Computed values

Calculations on the reaction [C2H3O2]* + HfCp(NMe2)3 → NMe2* + [C2H3O2]Hf(C5H5)(NMe2)2 (HfCp(NMe2)3 = (cyclopentadienyl)tris(dimethylamido)hafnium) at a full inhibitor layer of acetic acid (bound by AcOH + OH* → C2H3O2* + H2O; 3.4 per nm²), less one molecule per cell, on amorphous SiO2 surface with an OH density of 4.1 nm⁻² (at a gas pressure of 10 Pa, in a 1.45 nm² simulation cell) with transition-state theory on ωB97M-V//r2SCAN+rVV10 (remark: not checked against measurements; an unconfirmed saddle; one patch of a glass that a learned potential made; the separated products may be too high; the slab has a lower form; with estimated vibrations) yield a log10 of the net rate per site in s⁻¹, ignoring competing reactions (150 °C) of -7.7, a log10 of the net rate per site in s⁻¹, ignoring competing reactions (250 °C) of -7.2 and a log10 of the net rate per site in s⁻¹, ignoring competing reactions (350 °C) of -6.9.

With RPBE on r2SCAN geometries, we obtain for Mn_Al in scandium trialuminide (Pm-3m, cubic) (remark: not checked against measurements) a solution energy (against bulk Mn and bulk Al) of 0.36 eV.